Simulation summary

PET-OMAD-S (machine-learned potential) predicts that the (11-20) face of hexagonal Ta2N in P-31m, trigonal (5.3 Å film) has a surface energy per unit area of 3.08 J/m².